When Co₂Zn (P3̄m1) (double counting: fixed, kelvin: 600) is calculated with PBEsol+DMFT at 600 K with a fixed double counting, paramagnetic, the DMFT bandgap E_g in the PM phase is 0.0 eV, the DMFT mass renormalization is 2.00, the γ per formula unit (DMFT) is 26.8 mJ/(mol K²), the largest long-lived local moment along one axis in paramagnetic DMFT is 0.70 μ_B and the largest DMFT instantaneous local moment m_inst along the spin quantisation axis is 1.55 μ_B.
We ran PBEsol+DMFT at 600 K with a fixed double counting, paramagnetic on CoPdGa (Pnma) (double counting: fixed, bands: pbesol, kelvin: 600) and found that its DMFT bandgap E_g in the PM phase is 0.0 eV, its DMFT mass renormalization is 2.30, its γ per formula unit (DMFT) is 18.1 mJ/(mol K²), its largest long-lived local moment along one axis in paramagnetic DMFT is 0.77 μ_B and its largest DMFT instantaneous local moment m_inst along the spin quantisation axis is 1.57 μ_B.
We ran r2SCAN+DMFT at 600 K with a fixed double counting, paramagnetic on ZrMn₄Si₂ (P4₂/mnm) and found that its DMFT bandgap E_g in the PM phase is 0.0 eV, its largest DMFT instantaneous local moment m_inst along the spin quantisation axis is 2.22 μ_B and its largest long-lived local moment along one axis in paramagnetic DMFT is 0.84 μ_B.
We ran r2SCAN+DMFT at 600 K with a fixed double counting, paramagnetic on NaTi2VN4 (R-3m) (double counting: fixed, bands: r2scan, kelvin: 600) and found that its DMFT bandgap E_g in the PM phase is 0.0 eV, its largest long-lived local moment along one axis in paramagnetic DMFT is 0.42 μ_B and its largest DMFT instantaneous local moment m_inst along the spin quantisation axis is 1.79 μ_B.
When LuScVFe₃ (P2₁3) is calculated with PBEsol+DMFT at 600 K with a fixed double counting, paramagnetic, the DMFT bandgap E_g in the PM phase is 0.0 eV, the DMFT mass renormalization is 1.97, the γ per formula unit (DMFT) is 56.9 mJ/(mol K²), the largest DMFT instantaneous local moment m_inst along the spin quantisation axis is 2.05 μ_B and the largest long-lived local moment along one axis in paramagnetic DMFT is 0.91 μ_B.
We ran r2SCAN+DMFT at 600 K with J = 1 eV and a fixed double counting, paramagnetic on MoMn (Pm-3m) (j: 1.0, double counting: fixed, bands: r2scan, kelvin: 600) and found that its DMFT bandgap E_g in the PM phase is 0.0 eV, its largest long-lived local moment along one axis in paramagnetic DMFT is 1.59 μ_B and its largest DMFT instantaneous local moment m_inst along the spin quantisation axis is 2.53 μ_B.
When Mn₄BeAlB₄ (Pmma) (double counting: fixed, bands: pbesol, kelvin: 600) is calculated with PBEsol+DMFT at 600 K with a fixed double counting, paramagnetic, the DMFT bandgap E_g in the PM phase is 0.0 eV, the DMFT mass renormalization is 1.89, the γ per formula unit (DMFT) is 37.5 mJ/(mol K²), the largest long-lived local moment along one axis in paramagnetic DMFT is 0.76 μ_B and the largest DMFT instantaneous local moment m_inst along the spin quantisation axis is 2.04 μ_B.
When MnFeAl₁₀ (P312) (double counting: fixed, bands: pbesol, kelvin: 600) is calculated with PBEsol+DMFT at 600 K with a fixed double counting, paramagnetic, the DMFT bandgap E_g in the PM phase is 0.0 eV, the DMFT mass renormalization is 1.73, the γ per formula unit (DMFT) is 32.8 mJ/(mol K²), the long-lived local magnetic moment (DMFT) is 1.23 μ_B and the instantaneous local moment from dynamical mean-field theory is 2.35 μ_B.